At the DFT (r2SCAN) level, tetragonal lanthanum bismuth aluminum oxide (La2BiAlO6) in P4/mmm, tetragonal (remark: doubtful) shows a density of states within about 0.2 eV of the Fermi energy of 0.293 states/eV per atom. At the PW91 level, tetragonal intermetallic TiNb3Co4 in P4/mmm, tetragonal (ε_biax = +2% in the (001) plane) shows a density of states within about 0.2 eV of the Fermi energy of 1.098 states/eV per atom, a spin polarization near the Fermi level of 19.28 % and a maximum atom-resolved spin moment of 1.258 μ_B.